Calculations on the etch step (*O)2SiF2 + H2O(g) + H2O(g) → (*O)SiF2(OH) + *OH + H2O(g) (H2O breaking the Si-O back bond, with a second H2O as the proton's relay; once the site has reacted with 1 HF) on α-cristobalite SiO2(101) with 4.9 single silanols per nm² (1.63 nm² cell) with r2SCAN+rVV10 (remark: this method missed its lab check on barriers; a higher saddle may lie on the way; the saddle covers only a later part of the step; the saddle covers only part of the step) yield an intrinsic activation barrier (referenced to the adsorbed reactants) of 0.86 eV, a transition-state energy relative to the separated reactants of -0.59 eV, a reverse activation energy relative to the adsorbed products of 0.29 eV and an overall barrier height (greatest energy of any state above any preceding one, desorption steps included) of 1.19 eV.
With r2SCAN+rVV10, we obtain for the reaction Si-H* + PCl3 → Si-PCl2* + HCl on Si(110):H with one Si–H bond per top-layer atom (A = 1.25 nm² per cell) (remark: this method missed its lab check on barriers) a ΔE‡ (from the adsorbed state) of 2.04 eV and a transition-state energy relative to the separated reactants of 1.74 eV.